{"formula": "Ni₂CoGa", "sg": "F4̄3m", "xc": "DFT (PBEsol)", "ΔH_f [eV per atom]": -0.17}
{"formula": "Sc6As2PSe3", "sg": "C2/m", "case": "+2.4% uniaxial strain along [100]", "xc": "r2SCAN meta-GGA", "lattice constant a [Å]": 12.45, "b-axis lattice constant [Å]": 5.415, "lattice parameter c [Å]": 7.631, "theoretical density [g/cm3]": 4.679, "average distance from each atom to its closest neighbor [Å]": 2.694, "minimum distance from P to its nearest neighbors [Å]": 2.672}
{"formula": "Cr₃Mo₂WB₆", "sg": "C2", "case": "lattice fixed to that of Ta₃Mo₂WB₆", "xc": "r2SCAN meta-GGA", "lowest zone-center optical phonon frequency (negative if imaginary) [cm-1]": 139.0}
{"formula": "PTe", "sg": "I4/mmm", "xc": "HSEsol", "density of states N(E) averaged over approximately E_F ± 0.2 eV [states/eV per atom]": 0.287, "Fermi velocity averaged over the Fermi surface [10⁵ m/s]": 12.55}